DFT results

With r2SCAN on HSE06 geometries, we obtain for Mn on Al's site in wurtzite AlN (space group P63mc) (charge -1, spin 5/2, about C3v symmetry, nucleus: Al with 4 N at 1.89 Å, 4.99 Å from the atom with the most spin) a ²⁷Al CQ of 0.64 MHz and a spin-up minus spin-down electron count in the atom's Voronoi cell of 0.003 electrons.

Calculations on Ge_Al-N_O in alpha-Al2O3 (space group No. 167) (charge +1, spin 1/2, about C1 symmetry, nucleus: Al with 5 O at 1.86 to 1.98 Å and 1 N at 1.92 Å, 1.92 Å from the atom with the most spin) with DFT-HSE06 yield a ²⁷Al CQ of -3.94 MHz, a quadrupolar asymmetry parameter ηQ of 0.65, a spin-up minus spin-down electron count in the atom's Voronoi cell of 0.000 electrons, an atomic s spin population ρs (PAW sphere) of -0.002 electrons, a Np↑ − Np↓ in the atom's PAW sphere of -0.004 electrons and an atomic d spin population ρd (PAW sphere) of 0.001 electrons.